First-principles data

Np1 O8 Pb2 Te1 [P2₁/c, #14]; r²SCAN; energy above hull: 0.0 meV/atom; cohesive energy: 4.80 eV/atom; density: 8.48 g/cm³; formation energy with spin-orbit coupling: -1.842 eV/atom
Nb3Fe8Zn [R3m]; r²SCAN; states at the Fermi level per eV per atom of its element (Nb 4d): 1.23; states at the Fermi level per eV per atom of its element (Fe 3d): 0.63; states at the Fermi level per eV per atom of its element (Zn 3d): 0.015
As4 Mn1 Rh3 Sr2 [P4̄m2, #115]; r²SCAN; volume: 19.2 Å³/atom
Al3 Hf1 Ni1 Ru2 Zr2 [Amm2, #38], recoil-free γ-ray resonance absorption by ruthenium-99; r²SCAN; isomer shift against Ru metal (Ru): 0.10 mm/s; quadrupole coupling (Ru): 0.77 mm/s; field gradient Vzz (Ru): 10.0 ×10²¹ V/m²; field gradient's asymmetry (Ru): 0.10
Ba3 Bi2 La1 O9 [P3̄m1, #164]; r²SCAN; mean Bader charge (Ba): 1.61 e; mean Bader charge (La): 2.10 e; mean Bader charge (Bi): 2.38 e; mean Bader charge (O): -1.30 e
Cl8 Ga1 Tl5 [F4̄3m, #216]; r²SCAN+rVV10; nearest neighbours (Ga–Cl): 2.18 Å; nearest neighbours (Tl–Cl): 2.97 Å
Ag2 Cs1 F8 Hg1 [P1̄, #2]; HSE06; sizes of the largest moments within atomic spheres (Ag): 0.31 μB
Sr2CaSe3 [P-3m1]; r²SCAN+rVV10; quadrupole coupling size (Ca): 0.373 MHz; highest NQR line (Ca): 0.080 MHz
Rh4 Sc5 Si10 [P4/mbm, #127]; r²SCAN; mean Bader charge (Sc): 1.60 e; mean Bader charge (Rh): -1.73 e; mean Bader charge (Si): -0.11 e
Bi1 Mg2 O6 V1 [Cmcm, #63]; r²SCAN; electrons per atom (filled shells, Bi 6s): 1.7; band centre from the valence band top (filled shells, Bi 6s): -8.04 eV; electrons per atom (filled shells, Bi 6p): 1.4; band centre from the valence band top (filled shells, Bi 6p): -2.91 eV; electrons per atom (filled shells, V 3d): 3.0; band centre from the valence band top (filled shells, V 3d): -3.17 eV
Ba2Zn7In [P-4m2]; r²SCAN; width of hyperbolic range: 0.00 eV; mean interband ε2 from 800 to 2500 nm: 33
Br6 In1 Pu1 Sr1 [P3̄1c, #163]; r²SCAN+rVV10; distance to the next valence band of its spin: 0.00 eV; distance to the valence top of the other spin: 0.33 eV